(101) surface of α-cristobalite SiO2 with 4.9 Q³ silanols per nm², reaction O-AlCl2* + H2O2 → O-AlCl(OOH)* + HCl (co-reactant's ligand exchange; following O-H* + AlCl3 → O-AlCl2* + HCl; the grafted Al is bonded to one O and one OH of the surface), calculated in a cell of 1.63 square nanometers; transition-state theory on r2SCAN+rVV10 (remark: this method missed its lab check on barriers; a higher saddle may lie on the way); log10(k/s⁻¹) from the adsorbed state at 400 °C: 3.3
dimerized silicon (100)-(2×1) whose dimers each carry one hydrogen atom and one NH2 group, the latter always on the same side of the row, reaction N-H* + AlCl3 → N-AlCl2* + HCl (first ligand exchange), calculated in a cell of 1.18 square nanometers; transition-state theory on HSE06-D3(BJ)//r2SCAN+rVV10 (remark: r2SCAN+rVV10 missed its lab check on barriers; the products lie above the transition state; the saddle may be that of another motion); log10(k/s⁻¹) from the adsorbed state at 100 °C: 2.3; log10(k/s⁻¹) from the adsorbed state at 200 °C: 4.7; log10(k/s⁻¹) from the adsorbed state at 300 °C: 6.3; log10(k/s⁻¹) from the adsorbed state at 400 °C: 7.4